Calculated properties

crystal & case & functional & remark & impurity segregation energy from substitutional solution in bulk rhodium, energetically most favourable site (negative if bound) [eV] \\
\hline
hafnium at the Σ5 (210)[001] symmetric tilt grain boundary in fcc rhodium & A = 0.81 nm² per solute & PBEsol & the same calculation in r2SCAN missed its lab check & -0.56 \\